Calculated properties

Crystal & Symmetry & Case & Functional & Result \\
\hline
orthorhombic ordered Ba$_{0.25}$Ca$_{0.75}$S & Cmmm, #65 & +4.5% [001]/[100] shear strain & r2SCAN & lowest optical-branch frequency at the BZ center (negative for an imaginary mode) 85.07 cm^-1; mean high-frequency relative permittivity 4.590; direction-averaged n(0) 2.142 \\
Pd3CuGa2 & P4/mmm & - & HSE06 & lowest optical-branch frequency at the BZ center (negative for an imaginary mode) 65.58 cm^-1 \\
rhombohedral Co$_3$GePdSi$_3$ & R3, #146 & - & PBEsol & lowest optical-branch frequency at the BZ center (negative for an imaginary mode) 130.4 cm^-1 \\
rhombohedral CaHgSe$_2$ & R$\bar{3}$m, #166 & - & PBEsol & lowest optical-branch frequency at the BZ center (negative for an imaginary mode) 62.68 cm^-1 \\